Computed values

rocksalt HfC (Fm3̄m) ((001)-plane biaxial strain: +2%) was studied in DFT (PBE), where its computed bandgap equals 0.0 eV. trigonal AuCu₉Ga₂ (P3m1) was studied in SevenNet-l3i5 (machine-learned potential), where its elastic stiffness coefficient c44 equals 27.80 GPa. tetragonal PdMg (P4/mmm) was studied in DFT (PBEsol), where its density of states within about 0.2 eV of the Fermi energy equals 0.283 states/eV per atom, its Fermi velocity averaged over the Fermi surface equals 8.328 10⁵ m/s, its Hill-averaged shear modulus GH equals 37.74 GPa, its E_Hill equals 101.3 GPa, its elastic stiffness coefficient c11 equals 149.1 GPa and its elastic stiffness coefficient c12 equals 73.34 GPa. Within rev-vdW-DF2, tetragonal HfGeO₄ (P4̄m2) (remark: without LO-TO splitting) is found to have a top zone-centre optical mode of 725 1/cm. trigonal Zn₆SeSTe₄ (P3) was studied in r2SCAN meta-GGA, where its mass density equals 5.410 g/cm^3, its mean NN distance equals 2.484 Å, its cell length a equals 7.234 Å, its unit-cell edge length c equals 6.866 Å and its mean bond length between the Zn site and its 4 nearest neighbours equals 2.568 Å. Within r2SCAN meta-GGA, ScTaPd2Ga2 (Pmc21) is found to have a ΔEf of -0.6 eV atom⁻¹. Within rigid-ion Morse (force field), orthorhombic ZnTiO₃ (Pna2₁) ((001)-plane biaxial strain: +3%) (remark: doubtful) is found to have a frequency of the lowest Γ-point optical mode (negative values denote imaginary frequencies) of 62.35 1/cm. Within HSE06@PBE, spinel ZnIn2O4 (Fd-3m) (+2% uniaxial strain along [111]) is found to have a computed bandgap of 2.5 eV. Within PBE+D4, monoclinic Hg₃S₂Se (C2) is found to have a directionally averaged hole effective mass (harmonic mean) of 1.715 m_e. Within PBE+D3(BJ), SnO2 (P6222) (remark: doubtful: it includes the strain energy of another functional's geometry) is found to have a ΔEf of -1.3 eV atom⁻¹. Experimentally, SnO2 (rutile, P42/mnm) has a formation enthalpy of -138.8 kcal/mol. CoNi2Cu (P2/m) (-1.2% biaxial strain in the (010) plane) was studied in DFT-LDA, where its net spin moment equals 0.7 Bohr magnetons per atom. tetragonal PbTiO3 (P4mm) (+1.2% uniaxial strain along [001]) was studied in GW (G₀W₀@PBE), where its computed bandgap equals 3.8 eV.